Simulation summary

r²SCAN on r²SCAN+rVV10 geometries gives a Cl atom (bonded to Ti of the surface; one of 3 alike) of reacted Si2Cl6 (split into Cl2Si2 (on Si and Ti), 3 × Cl (on Ti) and Cl (on Si and Ti)) on clean C54 TiSi$_{2}$(001) surface (adsorbate coverage of 0.64 per nm²) (remark: the thin slab distorts; the surface is metastable, as it has a lower form; other products may be lower) a ground-state partial charge on Cl from Bader analysis of -0.61 e, a Bader charge of Cl with the core hole (hole charge included) of -0.02 e, a change in adsorbate Bader electron population from the ground state to the core-hole state (overestimates electron transfer) of 0.59 and an initial-state Cl 2p3/2 CLS range over like atoms (max − min) of 0.06 eV.
ωB97M-V//ωB97X-D3(BJ) predicts that gaseous CH3CHOH (remark: not checked against measurements) has an adiabatic ionization energy (AIE) of 6.62 eV.
LAK ΔSCF on r²SCAN geometries gives an O atom (neighbours Zn at 1.96 Å (which has 4 O), Ga at 2.02 Å (3 O), Zn at 2.06 Å (4 O), In at 2.09 Å (6 O); 3.17 Å from the defect) at an O vacancy holding one H (charge -1; as H on metal; the missing O was bonded to 1 In, 1 Ga and 1 Zn; nearest metals Ga at 1.4 Å, In at 1.8 Å, Zn at 2.2 Å, In at 3.2 Å and Zn at 3.3 Å) in amorphous In-Ga-Zn oxide (In:Ga:Zn = 4:2:3) (remark: not checked against measurements; a learned potential made the glass; it may ionize in a larger cell; metals trap two of the electrons, and in HSE06 such forms are almost never as stable as charge +1; without the cell's charged background, about 0.2 eV higher per unit of positive charge) an O 1s core-level binding energy shift relative to the O average in the defect-free film of -0.19 eV.
HSE06 hybrid DFT gives an Os-for-Mg substitution ($\mathrm{Os_{Mg}}$) in rock-salt MgO (most stable configuration of each charge state) (remark: the supercell may bias an open shell's anisotropy; not checked against measurements) a CTL (+1/0) referenced to the valence band edge, cell volume changed hydrostatically by -1.5% of 3.537 eV, a CTL (+1/0) referenced to the valence band edge, cell volume changed hydrostatically by +1.5% of 3.553 eV, a defect level (+1/0) above E$_{v}$ with -2% biaxial strain in the (001) plane, in the energetically preferred orientation of 3.515 eV, a defect level (+1/0) above E$_{v}$ with +2% biaxial strain in the (001) plane, in the energetically preferred orientation of 3.553 eV, a CTL (+1/0) from the valence band edge at -1% strain, [110] uniaxial loading, most favourable orientation of 3.514 eV and a CTL (+1/0) from the valence band edge at +1% strain, [110] uniaxial loading, most favourable orientation of 3.506 eV.
RPBE on rescaled PBEsol geometries predicts that the step along [011] on the Al-terminated (100) surface of RuAl (space group Pm$\bar{3}$m, no. 221) (non-reconstructed, one atomic layer in height) (remark: not checked against measurements; not resolved from the numerical error) has a step-step repulsion strength A (energy per length A/w² at step spacing w) of 224 meV Å.
RPBE//rev-vdW-DF2 predicts that Al(C2H5)2F adsorbed on Al/Ni-terminated NiAl(110) (remark: the same calculation in rev-vdW-DF2 missed its lab check) has an adsorbate binding energy (negative = attractive) of -0.42 eV and a reaction energy to form it from solid aluminum and gaseous CH$_{4}$, HF and H$_{2}$ of 1.52 eV.
r²SCAN+rVV10 predicts that the reaction Al* + 3 F* + 2 Sn(acac)2(g) → Al vacancy + AlF(acac)2(g) + 2 SnF(acac)(g) at a top Al atom (originally bonded to 3 O and 3 F) on F-terminated α-Al$_{2}$O$_{3}$(0001) (15.3 F/nm²) (1.37 nm² surface cell) (remark: this method missed its lab check on which materials etch) has an energy change of the overall reaction per etched atom of 3.29 eV.
r2SCAN meta-GGA predicts that an O atom (bonded to 3 Ga; 3.76 Å from the defect) at interstitial H (charge -1; as a hydroxyl; nearest metals Ga at 2.5 Å, Ga at 2.5 Å, Ga at 2.8 Å, Ga at 3.0 Å and Ga at 3.0 Å) in Ga$_{2}$O$_{3}$ in the amorphous phase (remark: not checked against measurements; a learned potential made the glass; metals trap two of the electrons, and in HSE06 such forms are almost never as stable as charge +1; includes a lasting rearrangement of the glass; without the cell's charged background, about 0.2 eV higher per unit of positive charge; with the core hole its sign may differ) has an O 1s binding energy shift in the initial-state approximation, relative to the O mean in the pristine film of -1.06 eV and an initial-state chemical shift of the O 1s XPS binding energy from the same atom's defect-free value of -0.45 eV.
r²SCAN+rVV10//rev-vdW-DF2 predicts that the reaction 2 NiAl(s) + Al(CH3)3(g) → Ni2Al3(s) + 3/4 C(s) + 9/4 CH4(g) (remark: this method missed its lab check, putting depositions too far uphill) has an electronic reaction energy ΔE$_{r}$ of -1.78 eV, a Gibbs reaction energy at 200 °C, all gases at 1 bar each of -2.06 eV, a Gibbs reaction energy at 300 °C, all gases at 1 bar each of -2.12 eV and a Gibbs reaction energy at 400 °C, all gases at 1 bar each of -2.18 eV.
r²SCAN on r²SCAN+rVV10 geometries predicts that one HCl molecule in a-SiCN:H with 21 at.% H (modeled as Si$_{46}$N$_{32}$C$_{26}$H$_{28}$) (remark: not checked against measurements; the glass is a bond-switching model; for the intact gas, which may also react with the glass; may be too low, as a cell with no path isn't counted; in some cells counted from a lower form of the glass) has a barrier to diffusion (highest point of the easiest path through the glass, relative to the lowest site, median from one cell) of 1.48 eV.
HISS predicts that a Sr-for-Hf substitution ($\mathrm{Sr_{Hf}}$) in monoclinic HfO$_{2}$ (space group P2$_{1}$/c, no. 14) (spin-polarized, total moment 1 μB at charge state -1 and 0 μB at charge state -2) (remark: one charge is never the lowest (negative U); the host also self-traps holes; such barriers missed their lab check, and real ones can be far lower) has a Marcus barrier for valence-band hole capture by the -2 charge state of 0.00 eV.
r²SCAN molecular dynamics predicts that one impact of a neutral 25 eV H atom on single layer of MoS$_{2}$ (incident along the normal, aimed at a point 0.1 Å from the highest Mo atom, on a line that passes 1.77 Å from S at the top and 1.80 Å from S at the top, slab at 0 K, depths below the host's highest atom, negative above it) (remark: one trajectory, not a mean) has a substrate kinetic energy E$_{k}$ at 0.1 fs of 0.00 eV, a substrate kinetic energy E$_{k}$ at 1 fs of 0.00 eV, a substrate kinetic energy E$_{k}$ at 2 fs of 0.00 eV, a substrate kinetic energy E$_{k}$ at 2.9 fs of 0.00 eV, a substrate kinetic energy E$_{k}$ at 3.8 fs of 0.00 eV and a substrate kinetic energy E$_{k}$ at 5 fs of 0.17 eV.
HSE06 on r²SCAN geometries gives an H atom (neighbours Zn at 1.66 Å (which has 3 O), Zn at 1.80 Å (4 O); nearest O at 2.38 and 2.61 Å) at interstitial H (charge 0; as H on metal; nearest metals Zn at 1.7 Å, Zn at 1.8 Å, Zn at 2.5 Å, Zn at 3.1 Å and In at 3.3 Å) in amorphous In-Zn oxide (In:Zn = 1:2) (remark: a learned potential made the glass; the structure isn't a minimum in HSE06; this form is never the stable one in HSE06) an isotropic hyperfine coupling a$_{iso}$(¹H) of 486 MHz, a principal value of A(¹H) with the smallest magnitude of 485 MHz, a middle eigenvalue of the ¹H hyperfine matrix (ordered by magnitude) of 485 MHz and a largest-magnitude principal value of the ¹H hyperfine tensor of 489 MHz.
ωB97M(2)//PBE0-D3(BJ) gives gaseous ReI3 an energy of the broken-symmetry triplet relative to the quintet of 43.6 kJ/mol and an energy of the broken-symmetry singlet relative to the quintet of 68.9 kJ/mol.
harmonic transition-state theory on optB88-vdW//rev-vdW-DF2 gives *MoO(NH) → *MoO + *NH on β-Mo$_{2}$N(001) (Mo/N-terminated) (remark: the same calculation in rev-vdW-DF2 missed its lab check on barriers) a log10 of the forward rate constant in s⁻¹ at 200 °C of -4.8, a log10 of the forward rate constant in s⁻¹ at 300 °C of -1.7, a log10 of the forward rate constant in s⁻¹ at 400 °C of 0.5 and a log10 of the reverse rate constant in s⁻¹ at 300 °C, per site at unit coverages of 6.0.
a collision-limit estimate on CCSD(T)//PBE0-D3(BJ) gives the gas-phase reaction SiMe3(OPh) → SiMe3 + OPh (remark: not checked against measurements) an upper bound on log10(k∞/s⁻¹) at 200 °C of -27.4, an upper bound on log10(k∞/s⁻¹) at 300 °C of -19.2 and an upper bound on log10(k∞/s⁻¹) at 400 °C of -13.4.
r2SCAN meta-GGA predicts that an In atom (bonded to 5 O; to 6 O without the defect; 2.92 Å from the defect) at interstitial H (charge +1; as a hydroxyl; nearest metals In at 2.4 Å, In at 2.7 Å, In at 2.8 Å, In at 2.9 Å and In at 3.3 Å) in amorphous In-Zn oxide (In:Zn = 2:1) (remark: such values missed their lab check, which had only other elements; a learned potential made the glass) has an indium-115 quadrupolar coupling C_Q of 180 MHz and an EFG asymmetry parameter η of 0.57.
r²SCAN+rVV10 gives a surface O atom (bonded to Si, and to Al of the adsorbate; 0.3 Å below the adsorbate-free surface's top heavy atom) beside the adsorbed product of the step O-AlEt2* + H2O → O-AlEt(OH)* + C2H6 (earlier: AlEt3 monomer binds at O-H and loses Et as C2H6) on α-cristobalite SiO2(101) with 4.9 single silanols per nm² (coverage 0.61 per nm²) (remark: the product may have lower forms) an internuclear distance of the oxygen-silicon bond of 1.59 angstrom and a surface–adsorbate O–Al bond length of 1.73 angstrom.
r2SCAN meta-GGA gives an O atom (bonded to 2 In and 2 Ga; 3.56 Å from the defect) at an O vacancy holding one H (charge -1; as H on metal; the missing O was bonded to 3 In; nearest metals In at 1.8 Å, In at 1.9 Å, In at 2.1 Å, Ga at 3.5 Å and In at 3.7 Å) in amorphous multicomponent oxide with In, Ga and Zn cations in a mole ratio of 3:1:1 (remark: not checked against measurements; a learned potential made the glass; it may ionize in a larger cell; metals trap two of the electrons, and in HSE06 such forms are almost never as stable as charge +1; without the cell's charged background, about 0.2 eV higher per unit of positive charge; with the core hole its sign may differ) an O 1s binding energy shift in the initial-state approximation, relative to the O mean in the pristine film of 0.30 eV and an initial-state chemical shift of the O 1s XPS binding energy from the same atom's defect-free value of -0.06 eV.
rev-vdW-DF2//r²SCAN+rVV10 gives tricarbonyl(cycloheptatriene)molybdenum adsorbed on bare Ru(0001) slab (1.01 nm² supercell) (remark: this method missed its lab check on desorption; the adsorbed molecule has a nearly broken bond) a molecular adsorption energy (negative if bound) of -4.44 eV.
PBEsol on r²SCAN geometries gives vacancy-mediated Co diffusion in MoC (space group P$\bar{6}$m2, no. 187) (substitutional on the C site, paired with a C vacancy, chemical potentials limited by the elemental phases or spontaneous vacancy formation, competing compounds neglected) (remark: the same calculation in r2SCAN missed its lab check; diffusion in real samples may be far faster) a diffusion activation energy at the equilibrium vacancy concentration under Mo-rich conditions of 3.33 eV and a diffusion activation energy at the equilibrium vacancy concentration under C-rich conditions of 3.78 eV.
rev-vdW-DF2 predicts that adsorbed BH$_{3}$ on Rh(111) with preadsorbed Cl at 6.0 atoms/nm² (surface cell area 1.01 nm²) (remark: this method missed its lab check on clean surfaces) has an adsorbate binding energy (negative = attractive) of -2.04 eV and an adsorption energy penalty vs. the clean surface (positive = weaker binding) of 0.64 eV.
ωB97M-V//ωB97X-D3(BJ) predicts that the gas-phase dissociation Ir(acac) → Ir + acac (acac: acetylacetonato) (remark: not checked against measurements; includes a large, rough spin-orbit shift) has a bond dissociation energy at 0 K of 3.09 eV.
HSE06 on r²SCAN geometries gives an O atom (neighbours In at 2.12 Å (which has 5 O), In at 2.22 Å (5 O), In at 2.24 Å (5 O), In at 2.50 Å (6 O); 3.56 Å from the defect) at an O vacancy holding one H (charge 0; as H on metal; the missing O was bonded to 3 In; nearest metals In at 2.1 Å, In at 2.5 Å, In at 2.5 Å, In at 3.3 Å and In at 3.6 Å) in In$_{2}$O$_{3}$ in the amorphous phase (remark: not checked against measurements; a learned potential made the glass; it may ionize in a larger cell; this form is never the stable one in HSE06) a ¹⁷O isotropic hyperfine coupling constant of -43.2 MHz, a smallest-magnitude ¹⁷O A-tensor principal component of -33.8 MHz, a ¹⁷O hyperfine principal value (intermediate in magnitude) of -34.3 MHz and a ¹⁷O HFC tensor principal value of greatest magnitude of -61.4 MHz.